First-principles data

According to transition-state theory with Eckart tunneling on ωB97M-V//ωB97X-D3(BJ), the gas-phase reaction NbF₅ + PH₃ → Nb(PH₂)F₄ + HF (remark: this method missed its lab check on rates) has a log10 of the reaction probability per collision (100 °C, high-pressure limit) of -21.3, a log10 of the reaction probability per collision (200 °C, high-pressure limit) of -17.6, a log10 of the reaction probability per collision (300 °C, high-pressure limit) of -15.2 and a log10 of the reaction probability per collision (400 °C, high-pressure limit) of -13.5.
According to transition-state theory with Eckart tunneling on ωB97M-V//ωB97X-D3(BJ), the gas-phase abstraction Ru(p-cymene)(trimethylenemethane) + CH₃ → Ru(cyclo[C(CH(CH₂)(CH₃))CHCHC(CH₃)CHCH])(trimethylenemethane) + CH₄ (cymene: p-cymene, tmm: trimethylenemethane) (remark: not checked against measurements) has a log10 of the reaction probability per collision (100 °C, high-pressure limit) of -10.8, a log10 of the reaction probability per collision (200 °C, high-pressure limit) of -9.7, a log10 of the reaction probability per collision (300 °C, high-pressure limit) of -8.8 and a log10 of the reaction probability per collision (400 °C, high-pressure limit) of -8.2.
According to transition-state theory with Eckart tunneling on ωB97M-V//ωB97X-D3(BJ), the gas-phase oxidative addition of SiH₂Cl₂ to RuH₂(PF₃)₃ to form RuH₂(SiH₂Cl)Cl(PF₃)₃ (remark: this method missed its lab check on rates; overstated, as the saddle lies below the reactants; may be far slower at low pressure) has a log10 of the reaction probability per collision (100 °C, high-pressure limit) of -3.3, a log10 of the reaction probability per collision (200 °C, high-pressure limit) of -4.1, a log10 of the reaction probability per collision (300 °C, high-pressure limit) of -4.6 and a log10 of the reaction probability per collision (400 °C, high-pressure limit) of -5.0.